First-principles data

Pd3Ir3GeSi2 [No. 174] was studied in DFT-PBEsol, where its electronic DOS in a window of about ±0.2 eV centered on the Fermi energy equals 0.668 states/eV per atom.
Within TPSS, GeSiCSn [No. 25] (pressure: 5 GPa) is found to have an electronic DOS in a window of about ±0.2 eV centered on the Fermi energy of 0.250 states/eV per atom and an average Fermi velocity of 8.725 10⁵ m/s.
Within DFT (LDA), W2Mo3 [No. 69] is found to have an electronic DOS in a window of about ±0.2 eV centered on the Fermi energy of 0.559 states/eV per atom.
Within DFT-PBE, LaMg2Ge2 [No. 164] (in the unit cell of LaAl2Ge2) is found to have an electronic DOS in a window of about ±0.2 eV centered on the Fermi energy of 0.516 states/eV per atom.
rock salt scandium monoselenide was studied in DFT-PBEsol, where its electronic DOS in a window of about ±0.2 eV centered on the Fermi energy equals 0.635 states/eV per atom and its average Fermi velocity equals 6.317 10⁵ m/s.
Within DFT-PBE, YSbSe3 [No. 71] (in the unit cell of BiSbSe3) (remark: doubtful) is found to have an electronic DOS in a window of about ±0.2 eV centered on the Fermi energy of 0.303 states/eV per atom.
Within BLYP, Cu2TlSe2 [No. 139] is found to have an electronic DOS in a window of about ±0.2 eV centered on the Fermi energy of 0.652 states/eV per atom.
Within DFT-PBE, Au3Cd [No. 221] (pressure: 6 GPa) is found to have an electronic DOS in a window of about ±0.2 eV centered on the Fermi energy of 0.309 states/eV per atom.
Within DFT-r2SCAN, GeSn2 [No. 164] is found to have an electronic DOS in a window of about ±0.2 eV centered on the Fermi energy of 0.060 states/eV per atom.
alpha-tungsten ((001) in-plane biaxial strain of -4.5%, no out-of-plane cell relaxation) was studied in DFT-r2SCAN, where its electronic DOS in a window of about ±0.2 eV centered on the Fermi energy equals 0.412 states/eV per atom, its average Fermi velocity equals 9.530 10⁵ m/s, its strain energy equals 173.8 meV atom⁻¹ and its average in-plane stress (tensile positive) equals -44.23 GPa.
Within MS2, tantalum [No. 225] is found to have an electronic DOS in a window of about ±0.2 eV centered on the Fermi energy of 1.178 states/eV per atom, an average Fermi velocity of 5.795 10⁵ m/s and a structural energy difference ΔE relative to the bcc phase of 267.9 meV atom⁻¹.
scandium monogermanide [No. 63] was studied in PBE+SOC, where its electronic DOS in a window of about ±0.2 eV centered on the Fermi energy equals 0.519 states/eV per atom and its average Fermi velocity equals 4.341 10⁵ m/s.
orthorhombic platinum silicide [No. 62] (-3% (001) biaxial strain) was studied in DFT-PBE, where its electronic DOS in a window of about ±0.2 eV centered on the Fermi energy equals 0.256 states/eV per atom.
Within revPBE, RuCoAl2 [No. 123] is found to have an electronic DOS in a window of about ±0.2 eV centered on the Fermi energy of 0.611 states/eV per atom, an average Fermi velocity of 3.574 10⁵ m/s, a G_VRH of 107.1 GPa, an aggregate Young's modulus Y (VRH) of 268.0 GPa, an elastic stiffness constant C11 of 285.1 GPa and an elastic stiffness constant C12 of 120.3 GPa.
L12 PdAu3 was studied in DFT (LDA) (remark: doubtful), where its electronic DOS in a window of about ±0.2 eV centered on the Fermi energy equals 0.311 states/eV per atom.
Pd3Pt2NiGe3 [Pm] was studied in r²SCAN+rVV10, where its electronic DOS in a window of about ±0.2 eV centered on the Fermi energy equals 0.229 states/eV per atom.
Within WC, NbMo [R-3m] is found to have an electronic DOS in a window of about ±0.2 eV centered on the Fermi energy of 0.860 states/eV per atom and an average Fermi velocity of 6.054 10⁵ m/s.
α-tungsten diphosphide (uniaxial ε_[001] = +3%, ε⊥ = 0) was studied in DFT-PBEsol, where its electronic DOS in a window of about ±0.2 eV centered on the Fermi energy equals 0.252 states/eV per atom, its strain energy equals 15.28 meV atom⁻¹ and its σ (uniaxial, tension positive) equals 11.02 GPa.
δ′-dititanium nitride ((100) in-plane biaxial strain of -1.5%, no out-of-plane cell relaxation) was studied in DFT-PBE, where its electronic DOS in a window of about ±0.2 eV centered on the Fermi energy equals 0.434 states/eV per atom, its strain energy equals 7.847 meV atom⁻¹ and its average in-plane stress (tensile positive) equals -6.767 GPa.
Within DFT-PBE, LaAu [No. 63] (strained +6.75% in shear between [100] and [001]) is found to have an electronic DOS in a window of about ±0.2 eV centered on the Fermi energy of 0.762 states/eV per atom and an average Fermi velocity of 4.306 10⁵ m/s.
ZrHfGeN [No. 160] was studied in DFT-r2SCAN, where its electronic DOS in a window of about ±0.2 eV centered on the Fermi energy equals 0.382 states/eV per atom and its average Fermi velocity equals 6.431 10⁵ m/s.
Within DFT-PBE, MoAg [Cmmm] (+1.5% uniaxial strain along [100]) is found to have an electronic DOS in a window of about ±0.2 eV centered on the Fermi energy of 0.687 states/eV per atom and an average Fermi velocity of 5.646 10⁵ m/s.
Within r²SCAN+rVV10, Sc6FeSb2 [No. 189] (-2% (0001) biaxial strain) is found to have an electronic DOS in a window of about ±0.2 eV centered on the Fermi energy of 0.864 states/eV per atom.
TaZrC2 [No. 166] was studied in DFT-PBEsol, where its electronic DOS in a window of about ±0.2 eV centered on the Fermi energy equals 0.282 states/eV per atom, its average Fermi velocity equals 7.276 10⁵ m/s, its G_VRH equals 206.0 GPa, its aggregate Young's modulus Y (VRH) equals 499.5 GPa, its elastic stiffness constant C11 equals 550.9 GPa and its elastic stiffness constant C12 equals 143.0 GPa.